First-principles data

formula, symmetry, functional, remark, result
trigonal KEuPt₂As₂, P3̄m1, revPBE, -, theoretical energy gap 0.0 eV
rhombohedral GeBi₂STe₃, R3m, r2SCAN+rVV10, doubtful: it includes the strain energy of another functional's geometry, E_form -0.2 eV/atom